crystal & space group & case & theory & result \\
\hline
ordered Cd$_{0.5}$Zn$_{0.5}$S & R3m & -2.4% [0001] uniaxial strain & MACE-MPA-0 (machine-learned potential) & ΔE vs. the undeformed cell 3.755 meV per atom; uniaxial tensile stress (negative in compression) -2.136 GPa \\
NbTaZr$_2$O$_8$F$_2$ & P2 & (001) biaxial strain, ε = +0.75% & PET-OMAD-S (machine-learned potential) & ΔE vs. the undeformed cell 1.428 meV per atom; average of the two in-plane principal stresses (tension taken as positive) 2.261 GPa \\